DFT results

Compound, Space group, System, Theory, Remark, Result
MnSnSb2O8, Cmmm, "neutral O interstitial, 24-atom cell", HISS, not the ground state, net spin moment of the cell 10 μB; largest spin moment on one atom 4.357 μB
orthorhombic FeNi₅PdPt, "Amm2, #38", "Zn at the Pt position, 1 in 4", DFT-r2SCAN, -, density of states within about 0.4 eV of the Fermi level 0.852 states/eV per atom; net spin moment of the cell 29.39 μB; largest spin moment on one atom 3.306 μB
orthorhombic Ba₂F₆Pb, "Immm, #71", -, GLLB-SC, -, mean electron mass 1.10 m_e
monoclinic AsAuSe₂Y₄, "P2/m, #10", "neutral As antisite on the Se site (site 1 of 2), 32-atom cell, from the pure elements", PET-OMat-S (machine-learned potential), -, defect formation energy 0.68 eV
(101̄1) hexagonal hafnium diboride surface, -, 6.4 Å film, DFT-r2SCAN, -, mean distance to the nearest neighbour 1.983 Å; distance between the film's outermost nuclei 4.745 Å; shortest distance between two atoms 1.754 Å
IrBiSb, P21/c, -, DFT-r2SCAN, -, shortest distance between two atoms 2.611 Å
tetragonal CaCo₂PSi, "I4mm, #107", "neutral Co antisite on the Si site, 25-atom cell, from the pure elements", DFT-HSE06, doubtful: it includes the strain energy of another functional's geometry, defect formation energy 3.43 eV
trigonal CaHSbZn, "P3m1, #156", "neutral vacant Sb site, 36-atom cell, from the pure elements", DFT (LDA), doubtful, defect formation energy 2.45 eV
(110) tetragonal CoFe₃Pt₄ surface, "P4/mmm, #123", 7.6 Å film, HISS, doubtful: it includes the strain energy of another functional's geometry, surface energy 1.86 J/m2
Ba₄PPt, -, "(001)-oriented film, about 10 Å thick (on the ordered crystal's own axes), with Rh for the outermost Pt", DFT-PBEsol, -, work function 2.36 eV
monoclinic GaInLa₂O₆, "C2/m, #12", -, DFT-PBEsol, -, volume 12.8 Å³/atom
rhombohedral CdCl₆MnNa₂, "R3, #146", "neutral vacant Na site (site 1 of 2), 30-atom cell", DFT-r2SCAN, -, net spin moment of the cell 14 μB; largest spin moment on one atom 4.500 μB